Calculated properties

We ran r2SCAN meta-GGA on intermetallic Mg2Zr2Ag (I4/mmm, tetragonal) and found that its reflectivity at 450 nm is 65 %, its reflectivity at 550 nm is 59 %, its reflectivity at 633 nm is 66 % and its reflectivity at 650 nm is 66 %.

We ran r2SCAN meta-GGA on intermetallic YPdZnIn (F-43m, cubic) and found that its ε2^inter(3 eV) is 10 and its ε2^inter(5 eV) is 10.

We ran r2SCAN+rVV10 on the potassium plutonium bromide K2PuBr6 (C2/m, monoclinic) and found that its absolute local spin moment on Pu including SOC is 3.81 Bohr magnetons and its total ms (with SOC) is 3.87 μB per formula unit.

When the hafnium zirconium tantalum nitride Hf2ZrTaN4 (P2/m, monoclinic) is calculated with r2SCAN meta-GGA, the average net Bader charge per Hf atom is 2.10 e, the average net Bader charge per Zr atom is 1.90 e, the average net Bader charge per Ta atom is 1.82 e and the average net Bader charge per N atom is -1.98 e.

We ran r2SCAN+rVV10 on LiNpS4Sb (Imma, orthorhombic) and found that its magnetization M is 0.00 Bohr magnetons per atom.

When Ba2GeTe4 (Ama2, orthorhombic) is calculated with r2SCAN+rVV10, the pressure coefficient of the band gap dE_g/dP is -124 meV/GPa, the calculated hydrostatic deformation potential of the gap (dE_g/dlnV) is 2.75 eV, the calculated change in the smallest direct energy gap per unit volumetric strain is 2.31 eV and the bulk modulus under hydrostatic loading is 22.2 GPa.

We ran r2SCAN+U shifted to the HSE06 gap on the sodium yttrium molybdenum oxide Na4Y3MoO8 (R-3m, rhombohedral) and found that its n(E ⊥ c) at 589 nm is 2.02 and its refractive index along the c axis at 589 nm is 1.90.

We ran r2SCAN meta-GGA on the rubidium sodium molybdenum oxide RbNaMoO4 (P21/m, monoclinic) and found that its calculated Eg (direct) is 4.94 eV.

We ran r2SCAN meta-GGA on the yttrium platinum phosphide Y2Pt3P (Fmmm, orthorhombic) and found that its unscreened Drude plasma energy is 2.28 eV, its minimum Drude plasma frequency over polarization directions is 1.80 eV, its lowest plasmon frequency is 14.22 eV, its −Re(ε)/Im(ε) at a wavelength of 633 nm is 0.16, its solar absorptance of an opaque sample is 43 % and its visible light transmittance of a 10 nm film is 28 %.

We ran r2SCAN+rVV10 on C3H9NO3S (P212121) and found that its me*[001] is 1.4 mₑ, its electron effective mass me* along the a direction is 1.7 mₑ and its b-axis electron effective mass is 6.6 mₑ.

We ran r2SCAN shifted to the HSE06 gap on Ba4Ti11O26 (P1) and found that its long-wavelength refractive index is 2.14, its optical dielectric constant is 4.57, its refractive index at 589 nm is 2.20, its birefringence Δn at long wavelengths is 0.066, its refractive-index anisotropy at 589 nm is 0.072 and its V-number is 24.

We ran HSE06 hybrid DFT on the thallium niobium oxide Tl4Nb2O7 (P-3m1, trigonal) and found that its calculated Eg (direct) is 3.50 eV, its calculated band gap including spin-orbit coupling is 2.95 eV and its calculated smallest same-k valence-to-conduction gap with SOC is 3.42 eV.